Simulation summary

| crystal | symmetry | system | method | E_strained − E_unstrained [meV atom⁻¹] | average in-plane stress (tensile positive) [GPa] |
|---|---|---|---|---|---|
| GeSi2O6 | C2 | +0.8% biaxial strain in the (001) plane | GGA-PBE | 0.175 | 0.608 |